DFT results

r2SCAN on HSE06 geometries predicts that a complex of a P dopant on a Si site and a P dopant on a C site in 4H-silicon carbide (4H polytype, charge +1, spin 1/2, on the hexagonal site of C and the quasi-cubic site of Si, about Cs symmetry, nucleus: C with 1 P at 1.79 Å and 3 Si at 1.90 to 1.93 Å, 1.79 Å from the atom with the most spin, mean of 2 alike) (remark: this charge is never the stable one; in a test radical the isotropic part was over 25% off the all-electron value) has a carbon-13 contact hyperfine coupling of 30.8 MHz and a dipolar ¹³C hyperfine coupling constant T (A∥ = a_iso + 2T) of 2.14 MHz. HSE06 predicts that Be on C's site next to O on C's site in C [Fd-3m] (charge -1, spin 1/2, about Cs symmetry, nucleus: C with 3 C at 1.48 to 1.49 Å, with the most spin) has a carbon-13 contact hyperfine coupling of 165 MHz, a dipolar ¹³C hyperfine coupling constant T (A∥ = a_iso + 2T) of 79.2 MHz, a Voronoi spin population of the atom of 0.675 electrons, a spin-up minus spin-down s occupation in the atom's PAW sphere of 0.037 electrons and a p-orbital spin population in the atom's PAW sphere of 0.433 electrons.